| Compound | Symmetry | System | Theory | Perpendicular relaxation of the outermost selenium atoms away from the slab's central plane [Å] |
|---|---|---|---|---|
| Sc₃AsSe₂(0 0 1) slab | Immm, orthorhombic | outermost layer Se, subsurface Sc | r2SCAN | 0.08 |